When Pt5PdCo6 (Immm) (+1.6% biaxial strain in the (001) plane) is calculated with PBEsol, the magnetic moment per atom is 1.1 μ_B/atom.

We ran r²SCAN+D3(BJ) on C10H8Br2F2Sb2Pt (P-1, No. 2) (-1% biaxial strain in the (100) plane) and found that its computed band-gap energy is 0.4 eV.